{"compound": "Mg2KAlTe4 (magnesium potassium aluminum telluride)", "space_group": "I-42m", "method": "DFT (LDA)", "remark": "doubtful: it includes the strain energy of another functional's geometry", "formation energy [eV per atom]": -0.73}
{"compound": "Au3Ag4Cu2Sb3", "space_group": "P3m1", "method": "DFT-r2SCAN", "formation energy [eV per atom]": 0.19}
{"compound": "Nb3MoCo2Cu2 intermetallic", "space_group": "P4mm", "method": "DFT (LDA)", "remark": "doubtful: it includes the strain energy of another functional's geometry", "formation energy [eV per atom]": 0.11}
{"compound": "Bi3InS2Te4", "space_group": "R3m", "method": "PBEsol+D3(BJ)", "remark": "doubtful: it includes the strain energy of another functional's geometry", "formation energy [eV per atom]": -0.34}
{"compound": "LiMnAu2 intermetallic", "space_group": "Fm-3m", "method": "SevenNet-l3i5 (machine-learned potential)", "formation energy [eV per atom]": -0.36}
{"compound": "Ag2HgSnSe3Te", "space_group": "Cm", "method": "MACE-MPA-0+D3(BJ) (machine-learned potential)", "formation energy [eV per atom]": -0.18}
{"compound": "Hg2InGa4 intermetallic", "space_group": "C2/m", "method": "PET-MAD-S 1.6 (machine-learned potential)", "formation energy [eV per atom]": 0.10}
{"compound": "La4Zn4Al3In intermetallic", "space_group": "Pm", "method": "PET-OMat-S (machine-learned potential)", "formation energy [eV per atom]": -0.45}
{"compound": "FePt3Zn2 intermetallic", "space_group": "P4/mmm", "method": "DFT-PBEsol", "formation energy [eV per atom]": -0.36}
{"compound": "Y5CoAu4 intermetallic", "space_group": "P4/mmm", "method": "DFT-HSE06", "remark": "doubtful: it includes the strain energy of another functional's geometry", "formation energy [eV per atom]": -0.79}
{"compound": "C6H18B3Cl6N3Ge3", "space_group": "R3c", "method": "LAK", "remark": "doubtful: it includes the strain energy of another functional's geometry", "formation energy [eV per atom]": -0.59}
{"compound": "Cd2Zn4Se3Te3", "space_group": "P3m1", "method": "PET-OMat-S (machine-learned potential)", "formation energy [eV per atom]": -0.54}
{"compound": "SrHfSe3 (strontium hafnium selenide)", "space_group": "Amm2", "method": "WC", "remark": "doubtful: it includes the strain energy of another functional's geometry", "formation energy [eV per atom]": -1.54}
{"compound": "Ni5Co2Sn intermetallic", "space_group": "I4/mmm", "method": "DFT-PBEsol", "formation energy [eV per atom]": -0.07}
{"compound": "CoAu3Ni3 intermetallic", "space_group": "Imm2", "method": "PET-OMat-S (machine-learned potential)", "formation energy [eV per atom]": 0.11}
{"compound": "HfPt6Ag", "space_group": "Amm2", "method": "DFT-r2SCAN", "formation energy [eV per atom]": -0.60}
{"compound": "Pt2NiCu3 intermetallic", "space_group": "C2/m", "method": "DFT-PBEsol", "formation energy [eV per atom]": -0.11}
{"compound": "Pt5Cu intermetallic", "space_group": "Cmmm", "method": "vdW-DF2", "remark": "doubtful: it includes the strain energy of another functional's geometry", "formation energy [eV per atom]": 0.08}
{"compound": "VRuGa intermetallic", "space_group": "P63/mmc", "method": "r²SCAN+rVV10", "formation energy [eV per atom]": -0.33}
{"compound": "Pb3Mg2Se5", "space_group": "R-3m", "method": "DFT-r2SCAN", "formation energy [eV per atom]": -0.94}
{"compound": "ZrTiV3Ir", "space_group": "R3m", "method": "PET-OMat-S (machine-learned potential)", "formation energy [eV per atom]": -0.40}
{"compound": "InAl4N4As", "space_group": "I-4", "method": "DFT-PBEsol", "formation energy [eV per atom]": -0.85}
{"compound": "HfMoW2Si4 (hafnium molybdenum tungsten silicide)", "space_group": "Pmmm", "method": "DFT-HSE06", "remark": "doubtful: it includes the strain energy of another functional's geometry", "formation energy [eV per atom]": 0.02}
{"compound": "Ta2Ag2C (tantalum silver carbide)", "space_group": "R-3m", "method": "r²SCAN+SOC", "formation energy [eV per atom]": -0.22}